DFT results

Task: estimate the DFT (r2SCAN) result for hexagonal AlPt2Mg4Si [P-6m2].
Answer: imaginary part of the dielectric constant due to interband transitions at 3 eV 14 and imaginary part of the dielectric constant due to interband transitions at 5 eV 7.8

Q: What does DFT (r2SCAN) give for tetragonal Ir3Zr2Mg [P4/mmm]?
A: The bulk modulus is 168 GPa.